Q: What does HSE06-D3(BJ)//r2SCAN+rVV10 give for the etch step (*O)3SiF + H2O(g) → (*O)2SiF(OH) + *OH (H2O breaking the Si-O back bond; biaxially strained by -2%) on SiO2(101) surface in the α-cristobalite phase with a silanol number of 4.9 OH/nm² (single silanols) (supercell cross-section 1.57 nm²) (remark: not checked against measurements)?
A: The adsorption energy E_ads before reaction (negative = exothermic) is -0.66 eV, the energy of the product state with respect to the non-interacting reactants is 0.04 eV and the reaction energy from separated reactants to product at the most favorable site found is -0.14 eV.

Q: What does RPBE//r2SCAN+rVV10 give for the etch step (*Ge)SiH3 + HCl(g) → *GeH + SiH3Cl(g) (HCl breaking the last Si-Ge back bond) on Ge(111) with a single hydrogen atom chemisorbed on each first-layer germanium atom (supercell cross-section 1.25 nm²) (remark: not checked against measurements)?
A: The adsorption energy E_ads before reaction (negative = exothermic) is 0.04 eV, the energy of the separated products relative to the separated reactants is -0.61 eV, the ΔE (separated reactants → adsorbed products) is -0.45 eV and the energy required to desorb the volatile reaction product is -0.16 eV.